formula & case & theory & Ge–Si_LG distance (LG: leaving group) [Å] \\
\hline
the second intermediate in the aqueous oxidation of the Ge-Si bond of Ge(OH)3-SiH3 (a cluster model of SiGe) by peracetic acid with HF & 3 further explicit waters, etchant at 1 mol/L, its parts already together, multistep oxidation; at this point: with the bond whole & B3LYP-D4/C-PCM & 2.441 \\